Calculated properties

| crystal | system | functional | remark | harmonic vibrational frequency [1/cm] |
|---|---|---|---|---|
| α-cristobalite SiO2(101) surface with 4.9 single silanol groups per nm² | band of the torsion of OH bonded to Si (mixed with the bend of OH bonded to Zr; one mode per cell) at the reacting site before the step Zr-O-H* + Hf(NMe2)4 → Zr-O-Hf(NMe2)3* + HNMe2 (earlier: ZrCl4 binds at O-H and loses Cl as HCl, then H2O replaces the grafted group's Cl with OH, releasing HCl (three times)), 1.6 nm² cell | PBEsol | such values missed their lab check in r2SCAN+rVV10 | 864 |